Simulation summary

* tetragonal CdZnSi2P4 in I-4, No. 82: r²SCAN effective mass of the hole polaron 0.57 m_e
* anti-CdCl2-type dicesium oxide: r2SCAN+rVV10 and r2SCAN effective mass of the hole polaron 6.7 m_e
* orthorhombic Ag2ZnGeS4 in Pmn21, No. 31: r²SCAN effective mass of the hole polaron 1.0 m_e
* orthorhombic Y2ZrS5 in Pnma, No. 62: r²SCAN effective mass of the hole polaron 0.78 m_e
* rhombohedral NaBa3BiO6 in R-3c, No. 167: r²SCAN effective mass of the hole polaron 12 m_e
* monoclinic Ca6Te5 in C2/m, No. 12: r2SCAN+rVV10 and r2SCAN effective mass of the hole polaron 2.9 m_e
* tetragonal Cu4HfS4 in I-42m, No. 121: r²SCAN effective mass of the hole polaron 2.7 m_e
* cubic trimagnesium diarsenide in Ia-3, No. 206: r²SCAN effective mass of the hole polaron 1.4 m_e
* monoclinic InAl2P3 in Cc, No. 9: r²SCAN effective mass of the hole polaron 0.64 m_e
* wurtzite gallium(III) antimonide in P63mc, No. 186: r2SCAN+rVV10 and r2SCAN effective mass of the hole polaron 0.39 m_e
* tetragonal BeZnSi2As4 in I-4, No. 82: r²SCAN effective mass of the hole polaron 0.40 m_e
* rhombohedral Ca2Ti7O16 in R-3, No. 148: r²SCAN effective mass of the hole polaron 12 m_e
* hexagonal Ca3Ir(CN)3 in P63/m, No. 176: r²SCAN effective mass of the hole polaron 5.5 m_e
* half-Heusler titanium nickel stannide: r²SCAN effective mass of the hole polaron 1.3 m_e
* monoclinic Cu2CdGeSe2S2 in C2, No. 5: r²SCAN effective mass of the hole polaron 0.70 m_e
* orthorhombic NaCdSb in Pnma, No. 62: r2SCAN+rVV10 and r2SCAN effective mass of the hole polaron 0.38 m_e
* triclinic Lu3CuO6 in P-1, No. 2: r²SCAN effective mass of the hole polaron 4.3 m_e
* rhombohedral ZnAl4As4Se in R3m, No. 160: r²SCAN effective mass of the hole polaron 0.93 m_e
* tetragonal thorium chloride in I41/amd, No. 141: r2SCAN+rVV10 and r2SCAN effective mass of the hole polaron 3.2 m_e
* LiGaSi in F-43m: r²SCAN effective mass of the hole polaron 0.17 m_e
* NaAgO in I4/mmm: r²SCAN effective mass of the hole polaron 6.6 m_e
* KCuSe in P63/mmc: r²SCAN effective mass of the hole polaron 0.57 m_e
* tetragonal CuInSiS4 in I-4, No. 82: r²SCAN effective mass of the hole polaron 2.1 m_e
* monoclinic GePO3F in P21/c, No. 14: r2SCAN+rVV10 and r2SCAN effective mass of the hole polaron 9.9 m_e
* CuZn2InSe4 in I-42m: r²SCAN effective mass of the hole polaron 0.80 m_e
* tetragonal RhSbO4 in I41md, No. 109: r²SCAN effective mass of the hole polaron 4.3 m_e
* orthorhombic MgCd2ZnO4 in Imma, No. 74: r²SCAN effective mass of the hole polaron 1.9 m_e
* orthorhombic CdGeAsP in I212121, No. 24: r²SCAN effective mass of the hole polaron 0.21 m_e
* BaSrV4N8 in P-31m: r²SCAN effective mass of the hole polaron 3.4 m_e
* rhombohedral strontium monouranate in R-3m, No. 166: r²SCAN effective mass of the hole polaron 3.2 m_e
* triclinic ZnIn2SeS3 in P1, No. 1: r2SCAN+rVV10 and r2SCAN effective mass of the hole polaron 0.74 m_e
* hexagonal magnesium boronitride in P63/m, No. 176: r²SCAN effective mass of the hole polaron 3.8 m_e